r²SCAN gives CaFeCoBi2 in I-4m2, #119 a net magnetic moment of 1.0 μB/atom.
r²SCAN predicts that CaV4Ag3O12 in Im-3, #204 has a net magnetic moment of 0.1 μB/atom.